Simulation summary

[r2SCAN+U] Ag2NiGaF8 in P2/m: elastic tensor component C46 = 14.5 GPa